First-principles data

| formula | space group | case | theory | remark | result |
|---|---|---|---|---|---|
| Rh | Fm-3m | Hf_Rh | RPBE + defect scattering theory | - | residual resistivity in the dilute limit 2.71 μΩ cm per at.% |
| tricarbonyl(2,3-dimethylbutadiene)ruthenium adsorbed on amorphous HfO2 with 6.7 OH per nm² | - | undissociated, 0.84 molecules/nm² | r2SCAN+rVV10 | one small patch, and a learned potential made the glass | deformation energy of the surface 0.02 eV; deformation energy of the adsorbate 0.03 eV; interaction energy of the deformed adsorbate and surface -1.11 eV; nonlocal dispersion term of the adsorption energy -0.73 eV |
| gaseous CCl2BrI⁻ | - | doublet, anion of: bromodichloroiodomethane | ωB97X-D3(BJ) | - | zero-point energy 0.186 eV; lowest harmonic wavenumber 60 cm-1; highest harmonic wavenumber 793 cm-1 |
| bare (10-10) facet of hexagonal wurtzite ZnO | - | C atom (in C2H6N; bonded to 3 H and N; one of 4 alike) of the adsorbed product of the step Hf(NMe2)3* → Hf(NMe2)2* + NMe2* (earlier: Hf(NMe2)4 dissociates at its bond to NMe2), coverage 0.75 × 10¹⁴ cm⁻² | r2SCAN ΔSCF on r2SCAN+rVV10 geometries | its lab check passed, but had no case like this; the product may have lower forms | core-level C 1s binding energy (from the vacuum level of the adsorbate-free surface, calibrated to one measured line) 290.64 eV |
| isolated neutral Cr–Ag diatomic system | - | lowest-energy spin-unrestricted solution found | scalar-relativistic r2SCAN | - | expectation value of S² (0.6 Å apart) 0.78; expectation value of S² (0.7 Å apart) 3.78; expectation value of S² (0.8 Å apart) 3.79; expectation value of S² (0.9 Å apart) 3.80; expectation value of S² (1 Å apart) 3.80; expectation value of S² (1.1 Å apart) 3.80 |
| the reaction Ru(EtCp)(dmpd)* → Ru(EtCp)* + dmpd* on Ru(0001) precovered with 10.1 H per nm² | - | 1.59 nm² cell, dmpd: 2,4-dimethylpentadienyl | rev-vdW-DF2 | this method missed its lab check on clean surfaces' barriers; the search may have missed a lower arrangement of the layer; any barrier to entering the layer is left out; only an estimate, as no saddle converged; further bonds break past the saddle | energy of the transition state relative to the gas-phase reactant -0.63 eV |
| gas-phase dissociative electron attachment e⁻ + GaH2Me → GaHMe⁻ + H | - | - | r2SCAN-D4//ωB97X-D3(BJ) | not checked against measurements | thermochemical threshold energy at 0 K 2.37 eV |
| gas-phase ion-pair formation e⁻ + SnMe3(dmp) → SnMe3⁻ + dmp⁺ (rearranged) + e⁻ | - | dmp: 3-dimethylaminopropyl | ωB97M-V//ωB97X-D3(BJ) | not checked against measurements | thermochemical threshold energy at 0 K 6.33 eV |